According to LAK with a full core hole on r²SCAN geometries, an O atom (neighbours Ga at 1.90 Å (which has 4 O), Zn at 1.99 Å (4 O), Zn at 2.19 Å (5 O), In at 2.25 Å (6 O)) in a-InGaZnO₄ cooled at a rate of 3 × 10¹² K/s (quenched sample no. 2, free of defects, convolved with a 1 eV broadening function, energies calibrated on the observed peak of ZnO) (remark: not checked against measurements; a learned potential made the glass) has a maximum cross-section σ_max of the 1st of 2 O K-edge absorption peaks of 1.06 Mb and a peak absorption cross section at the oxygen K edge (2nd peak out of 2) of 1.04 Mb.